[HSE] Y3VO6 [R-3] (remark: without scattering by spins): 300 K lattice thermal conductivity (LTC) along a from the Peierls–Boltzmann equation using HSE06 = 8.88 W/(m K), HSE06 phonon thermal conductivity in the b direction at 300 K from Boltzmann transport theory = 8.88 W/(m K), lattice thermal cond. κ_latt ∥ c (T = 300 K, HSE06, Boltzmann eq.) = 8.06 W/(m K), directionally averaged lattice thermal conductivity κ_L of the isotopically pure crystal at 300 K from the HSE06 phonon BTE = 8.61 W/(m K), κ_L along the highest-κ_L direction (BTE, HSE06, 300 K) = 8.88 W/(m K)
[Boltzmann equation in the hybrid HSE06] stannite CuZn2GaSe4 [#121], temperature: 300: average lattice thermal conductivity at 300 K from the Boltzmann transport equation (HSE06) = 8.50 W/(m K), lowest principal lattice thermal conductivity (LTC) at 300 K from an HSE06 phonon BTE calculation = 8.12 W/(m K), ratio of maximum to minimum directional lattice thermal conductivity at 300 K from the Boltzmann transport equation with HSE06 = 1.14, mean frequency-normalised phonon linewidth at 300 K from HSE06 Boltzmann transport = 1.43 %, relative coherence contribution to the lattice thermal conductivity at 300 K (BTE, HSE06) = 1.93 %
[r²SCAN] Sr2AuSb [#225], (321) surface plane: surface energy γ = 0.60 J/m^2
[r²SCAN+rVV10] brownmillerite Sr2ScGaO5: magnetic moment per atom = 0.00 μ_B/atom